Calculated properties

compound & system & method & remark & result \\
\hline
polar Pca2₁ phase of Hf0.5Zr0.5O2 with 6.25 cat.% Al and H on 3.12% of anion sites & cell and ions relaxed to zero stress, single Hf15Zr15Al2O62H2 SQS cell, single-domain state, 1 along the long axis, 3 along P measured from the fluorite phase & r2SCAN meta-GGA & not checked against measurements & d33 piezoelectric coefficient -1.9 pm/V; d31 piezoelectric coefficient -4.3 pm/V; d32 piezoelectric coefficient -1.8 pm/V; d15 piezoelectric coefficient -4.7 pm/V; d24 piezoelectric coefficient 9.0 pm/V; effective piezoelectric coefficient d33,f of a clamped film along c -3.64 pm/V \\
polar o-Hf0.25Zr0.75O2 with 6.25% of the cations replaced by Ti & cell and ions relaxed to zero stress, single Zr23Hf7Ti2O64 SQS cell, single-domain state, 1 along the long axis, 3 along P measured from the fluorite phase & DFT-LDA & not checked against measurements & d33 piezoelectric coefficient -3.2 pm/V; d31 piezoelectric coefficient -2.1 pm/V; d32 piezoelectric coefficient -2.8 pm/V; d15 piezoelectric coefficient -3.2 pm/V; d24 piezoelectric coefficient 9.4 pm/V; effective piezoelectric coefficient d33,f of a clamped film along c -4.80 pm/V \\
polar Pca2₁ phase of HfO2 with 6.25 cat.% Mg and 6.25 cat.% Mo & cell and ions relaxed to zero stress, single Hf28Mg2Mo2O64 SQS cell, single-domain state, 1 along the long axis, 3 along P measured from the fluorite phase & r2SCAN meta-GGA & not checked against measurements & d33 piezoelectric coefficient -1.9 pm/V; d31 piezoelectric coefficient -8.3 pm/V; d32 piezoelectric coefficient -1.5 pm/V; d15 piezoelectric coefficient -5.8 pm/V; d24 piezoelectric coefficient 7.5 pm/V; effective piezoelectric coefficient d33,f of a clamped film along c -4.04 pm/V \\
polar orthorhombic (Pca21) Hf0.5Zr0.5O2 with Se on 6.25% of the anion sites & stress-free, one quasi-random Hf16Zr16O60Se4 cell, single domain, axis 1 the long one and 3 along the polarization as counted from fluorite & r2SCAN+rVV10 & not checked against measurements & d33 piezoelectric coefficient 0.7 pm/V; d31 piezoelectric coefficient 1.2 pm/V; d32 piezoelectric coefficient -10.2 pm/V; d15 piezoelectric coefficient -3.8 pm/V; d24 piezoelectric coefficient 14.2 pm/V; effective piezoelectric coefficient d33,f of a clamped film along c -3.36 pm/V \\
polar Pca2₁ phase of HfO2 with 3.12 cat.% La and 3.12 cat.% P & cell and ions relaxed to zero stress, single Hf30LaPO64 SQS cell, single-domain state, 1 along the long axis, 3 along P measured from the fluorite phase & DFT-LDA & not checked against measurements & d33 piezoelectric coefficient -2.2 pm/V; d31 piezoelectric coefficient -2.2 pm/V; d32 piezoelectric coefficient -1.6 pm/V; d15 piezoelectric coefficient -0.9 pm/V; d24 piezoelectric coefficient 8.5 pm/V; effective piezoelectric coefficient d33,f of a clamped film along c -3.56 pm/V \\
wurtzite ZnO:Zr with 4.17% cation-site substitution and 4.17% of cation sites vacant for charge compensation & single-domain, fully relaxed Zn44Zr2O48 supercell, one special quasi-random structure & r2SCAN meta-GGA & the same calculation in r2SCAN+rVV10 missed its lab check & d33 piezoelectric coefficient 14.8 pm/V; d31 piezoelectric coefficient -6.9 pm/V; d15 piezoelectric coefficient -13.1 pm/V; effective piezoelectric coefficient d33,f of a clamped film along c 6.49 pm/V \\
polar Pca2₁ phase of HfO2 with 6.25 cat.% Sr and 12.5 cat.% Nb & cell and ions relaxed to zero stress, single Hf26Nb4Sr2O64 SQS cell, single-domain state, 1 along the long axis, 3 along P measured from the fluorite phase & r2SCAN meta-GGA & not checked against measurements & d33 piezoelectric coefficient -0.5 pm/V; d31 piezoelectric coefficient -8.4 pm/V; d32 piezoelectric coefficient -2.6 pm/V; d15 piezoelectric coefficient -4.0 pm/V; d24 piezoelectric coefficient 10.0 pm/V; effective piezoelectric coefficient d33,f of a clamped film along c -3.24 pm/V \\